Computed values

Formula & Space group & Functional & Nearest atom-pair distance across the interlayer gap [angstrom] \\
\hline
V$_{3}$SBr$_{4}$Cl$_{3}$ & Cm & r²SCAN+U+rVV10 & 3.70 \\
hafnium pentatelluride & Cmcm & r²SCAN+rVV10 & 4.25 \\
TiSe$_{5}$ & Cmcm & r²SCAN+rVV10 & 3.91 \\